[HSE06 (partly with r²SCAN force constants) + T-matrix and Boltzmann transport] monoclinic Ga2O3, Ir incorporated on the Ga sublattice, neutral defect on the octahedrally coordinated Ga site, orientation-averaged (remark: the same calculation in r2SCAN missed its lab check): lattice thermal conductivity at 300 K (1e17 defects/cm³) = 16.2 W/(m K), lattice thermal conductivity at 300 K (1e18 defects/cm³) = 16.2 W/(m K), lattice thermal conductivity at 300 K (1e19 defects/cm³) = 16.1 W/(m K), lattice thermal conductivity at 300 K (1e20 defects/cm³) = 14.9 W/(m K), lattice thermal conductivity at 300 K (1e21 defects/cm³) = 9.77 W/(m K)
[r²SCAN + T-matrix and Boltzmann transport] 4H-SiC, N interstitial, 4H, q = -1, without phonon-carrier scattering, isotropic average (remark: this method missed its lab check on dopants that give free carriers; the defect's scattering is probably a little low): lattice thermal conductivity at 300 K (1e17 defects/cm³) = 427 W/(m K), lattice thermal conductivity at 300 K (1e18 defects/cm³) = 414 W/(m K), lattice thermal conductivity at 300 K (1e19 defects/cm³) = 342 W/(m K), lattice thermal conductivity at 300 K (1e20 defects/cm³) = 189 W/(m K)
[r²SCAN + T-matrix and Boltzmann transport] rhombohedral GaInZnO4 (space group R3m), Mn incorporated on the Zn sublattice, modeled as ordered, 1 x 10^20 defects per cm^3 of charge +1 and 4 unpaired spins, ignoring phonon scattering by free carriers, mean over all directions (remark: this method missed its lab check on dopants that give free carriers; leaves out scattering by the defect's spin or reorientation; the real, disordered material conducts heat much less well): lattice thermal conductivity at 300 K (with only the defect's mass change) = 23.8 W/(m K)